Simulation summary

Formula & Symmetry & Case & Method & Defect formation enthalpy ΔHf [eV] \\
\hline
TiB & Pnma & neutral B vacancy, 32-atom cell, B-rich & DFT (r2SCAN) & 3.50 \\